Computed values

Task: estimate the N12 result for BaHSeBr (P63mc).
Answer: hole eff. mass (directional harmonic avg.) 1.801 m_0, Hill shear modulus 3.71 GPa, E_VRH 10.29 GPa, elastic stiffness coefficient c11 21.48 GPa and elastic stiffness coefficient c12 19.33 GPa

Q: What does hybrid DFT (HSE06) give for RbBrF (I4/mmm)?
A: The calculated smallest direct gap is 3.767 eV and the hole eff. mass (directional harmonic avg.) is 2.205 m_0.

Q: What does HSE12 give for manganese tin tantalum oxide (MnSn2TaO8) (Cmm2)?
A: The calculated bandgap is 3.03 eV.

Task: estimate the hybrid DFT (HSE06) result for intermetallic TiWMoCo (Imm2).
Answer: DOS spin polarization near EF 28.20 % and highest spin magnetic moment among all atomic sites 1.938 μB